Computed values

BeIn2SnAs2P2 (space group C2) by hybrid DFT (HSE06) -> shortest distance from As to its first shell of neighbours 2.308 Å, longest distance from As to its first shell of neighbours 2.308 Å
monoclinic As4Se5 (space group P21/m) by r2SCAN+D3(BJ) -> shortest distance from As to its first shell of neighbours 2.387 Å, longest distance from As to its first shell of neighbours 2.524 Å
monoclinic Cs2Al2As2S (space group C2/m) by hybrid DFT (HSE06) -> shortest distance from As to its first shell of neighbours 2.506 Å, longest distance from As to its first shell of neighbours 2.507 Å
In5GaAs2Sb4 (space group C2) by DFT (r2SCAN) -> shortest distance from As to its first shell of neighbours 2.533 Å, longest distance from As to its first shell of neighbours 2.717 Å
NaYAs2O7 (space group C2), +1% uniaxial strain along [100] by DFT (r2SCAN) (remark: doubtful: two programs disagree under PBEsol) -> shortest distance from As to its first shell of neighbours 1.662 Å
Lu2BiAsO8 (space group C2), -1.2% biaxial strain in the (001) plane by DFT (r2SCAN) (remark: doubtful: two programs disagree under PBEsol) -> shortest distance from As to its first shell of neighbours 1.697 Å
tetrarooseveltite (BiAsO4) by DFT (r2SCAN) (remark: doubtful: two programs disagree under PBEsol) -> shortest distance from As to its first shell of neighbours 1.701 Å, longest distance from As to its first shell of neighbours 1.701 Å